* PtPo7O16 [C2]: GGA-PBEsol ρ 9.78 g/cm3, energy relative to the most stable decomposition products 25 meV atom⁻¹
* NaAgGaAlO4 [P3m1]: HSE calculated minimum direct energy gap 4.42 eV
* Sr6La3Ga2GeV6O27 [#162], double counting: following, bands: r2scan, kelvin: 600: r²SCAN+DMFT at 600 K sensitivity of the electrical resistivity to a factor-of-ten decrease in the assumed scattering rate 37 %, κel (DMFT, PM phase, T = 600 K) 1.9 W/m·K
* HgGeS [#31], carriers: electrons: HSE06 with spin-orbit coupling where it matters, over all directions electron effective mass 0.06 m₀
* Gd2Mn2Ni5Cu3 [Cmc21], (021) surface: r²SCAN surface formation energy 1.67 J/m²
* PtTe [R-3m]: r²SCAN+D4 ρ 11.63 g/cm3, energy relative to the most stable decomposition products -6 meV atom⁻¹, electronic DOS g(EF) 0.44 per eV per atom
* Zr3GeO8 [I-42m]: G0W0@r²SCAN, with spin-orbit coupling where it matters, averaged at 300 K, over all directions direction-averaged hole mass from G0W0 2.67 m₀
* FePtSb5As [#12]: r²SCAN ΔHf -0.19 eV atom⁻¹